First-principles data

HfZrRu2Bi2 (P-4m2), on the lattice of HfZrRu2Sb2 / DFT (PBEsol) / mean density of states in a window of roughly ±0.2 eV centred on E_F: 1.222 states/eV per atom
PtCoSi4 (P4/mmm), pressurized to 12 GPa / BLYP / mean density of states in a window of roughly ±0.2 eV centred on E_F: 0.218 states/eV per atom
AlLiIrZr (F-43m), in the unit cell of ZrIrCuAl / HSE12s / mean density of states in a window of roughly ±0.2 eV centred on E_F: 0.862 states/eV per atom / mean Fermi velocity ⟨v_F⟩: 2.772 10⁵ m/s
Pd2Ta (Cmcm) / HISS+SOC (remark: doubtful) / mean density of states in a window of roughly ±0.2 eV centred on E_F: 0.299 states/eV per atom